Computed values

Calculations on alpha-PbO (P4/nmm) with LDA (remark: without LO-TO splitting) yield a highest phonon wavenumber at q = 0 (without LO–TO splitting) of 425 cm⁻¹.
Calculations on Sc₂ZrPdCu₂Al₃ (Amm2) with PET-OMat-S (machine-learned potential) (remark: without LO-TO splitting) yield a highest phonon wavenumber at q = 0 (without LO–TO splitting) of 320 cm⁻¹.